Calculated properties

Formula	Symmetry	Case	Method	CBM effective mass [mₑ]
trigonal Ga<sub>5</sub>AlPAs<sub>5</sub>	P3m1	uniaxially strained by +1.5% along [1-100], zero transverse strain	GGA-PBE	0.04